formula & space group & system & functional & calculated energy band gap [eV] & measured \\
\hline
cubic cesium silver bismuth chloride & - & - & vdW-DF-cx & 1.68 & band gap 2.77 eV (elpasolite (double perovskite), powder, indirect) \\
rock-salt barium monoxide & Fm-3m & geometry optimized with r2SCAN & G0W0 from r²SCAN, plus r²SCAN's shift by spin-orbit coupling & 3.81 & band gap 4.2 eV (single crystal) \\
Cs$_2$PdSe$_8$ & I4$_1$/acd & lattice parameters and atomic positions from r2SCAN+rVV10 & GLLB-SC & 2.17 & - \\
orthorhombic iodine & - & lattice parameters and atomic positions from r2SCAN+rVV10 & HSE06 & 1.66 & band gap 1.3 eV \\